Compound, Symmetry, System, Functional, Result
PtZn₃, "I4/mmm, No. 139", -, HSE, formation energy -0.5 eV/atom
PdAg₂Se, "Cmcm, No. 63", -0.75% (001) biaxial strain, PET-OMAD-S (machine-learned potential), volume 18 Å3/atom